When K$_3$SbBr$_6$ (P2$_1$/c, monoclinic) is calculated with r²SCAN+rVV10, the electron effective mass is 2.00 m_e.
We ran r2SCAN meta-GGA on CaHF (F-43m) and found that its mean Bader charge (Ca) is 1.61 e, its mean Bader charge (H) is -0.73 e and its mean Bader charge (F) is -0.88 e.